Compound & Space group & System & Functional & Remark & Result \\
\hline
hexagonal MoZnN$_{2}$ & P6$_{3}$/mmc & - & PET-MAD-S 1.6 (machine-learned potential) & - & arithmetic mean of the Voigt and Reuss shear moduli 129.6 GPa; Young's modulus E in the Hill approximation 336.7 GPa; elastic tensor component C$_{11}$ 554.8 GPa; elastic tensor component C$_{12}$ 177.8 GPa; elastic tensor component C$_{13}$ 140.4 GPa; elastic tensor component C$_{33}$ 495.5 GPa \\
tetragonal Al$_{2}$Mg$_{6}$Ba & P4/mmm & - & HSE06 & doubtful: it includes the strain energy of another functional's geometry & E$_{form}$ -0.09 eV/atom \\
chalcopyrite InLiS$_{2}$ & - & - & LDA & - & directionally averaged hole effective mass (harmonic mean) 0.597 m_e \\
triclinic InNa$_{3}$I$_{3}$Cl$_{3}$ & P1 & - & LDA & doubtful: it includes the strain energy of another functional's geometry & energy relative to the composition-weighted average of Na$_{3}$InCl$_{6}$ and Na$_{3}$InI$_{6}$ in their R$\bar{3}$ forms 12.40 meV atom⁻¹ \\
trigonal LuSc$_{3}$O$_{6}$ & P3m1 & - & HSE06+BSE & - & real part of the complex refractive index at 589 nm with excitonic effects 2.231 \\
rhombohedral Au$_{3}$PtCa$_{2}$ & R$\bar{3}$m & at the lattice parameters of Ca$_{2}$PtNi$_{3}$ & r2SCAN & - & avg. NN distance r$_{NN}$ 2.692 Å; average distance from the Au site to its 6 nearest neighbors 2.556 Å \\
Ca3Zn2Ga & P4/mmm & - & PBEsol & - & bulk modulus B 39 GPa \\
hexagonal Mn$_{2}$Ge & P6$_{3}$/mmc & - & r2SCAN+SOC & - & electronic DOS in a window of about ±0.2 eV centered on the Fermi energy 0.499 states/eV per atom; largest local magnetic moment (spin contribution) 3.406 Bohr magnetons; magnitude of the largest atomic orbital magnetic moment 0.014 Bohr magnetons \\
tetragonal FeTi$_{4}$ & I4/m & - & PET-OMat-S (machine-learned potential) & - & minimum optical phonon frequency ω$_{min}$ at the Γ point (imaginary modes negative) 65.00 cm-1 \\
tetragonal AlAgSiSe$_{4}$ & I$\bar{4}$ & -2% axial strain in the [001] direction & PBEsol+D3(BJ) & - & calculated band-gap energy 1.63 eV \\
monoclinic Zn$_{2}$CdSSe$_{2}$ & Cm & +3% axial strain in the [100] direction & r2SCAN & - & strain-induced change in total energy 5.561 meV atom⁻¹; stress along the uniaxial loading direction (positive for tension) 2.552 GPa \\
orthorhombic Al$_{6}$Ga$_{3}$ZrHf$_{2}$ & Fmmm & - & r2SCAN & - & calculated density 6.609 g/cm3; avg. NN distance r$_{NN}$ 2.749 Å; unit-cell edge length a 5.504 Å; lattice parameter b 9.051 Å; cell parameter along the c axis 16.53 Å; average distance between Hf and its 12 nearest neighbours 2.906 Å \\
Rb2CN2 & C2/m & - & MS0 & - & calculated direct band gap 3.471 eV \\
tetragonal Sn$_{3}$CdSe$_{4}$ & P4/mmm & strained +3% in shear between [100] and [001] & PBEsol & - & minimum optical phonon frequency ω$_{min}$ at the Γ point (imaginary modes negative) 21.42 cm-1 \\
orthorhombic Ir$_{2}$TaMg & Pmmm & - & r2SCAN & - & minimum optical phonon frequency ω$_{min}$ at the Γ point (imaginary modes negative) 97.74 cm-1 \\
monoclinic GaAl$_{2}$MoSc$_{2}$ & C2/m & - & r2SCAN & - & electronic DOS in a window of about ±0.2 eV centered on the Fermi energy 0.705 states/eV per atom \\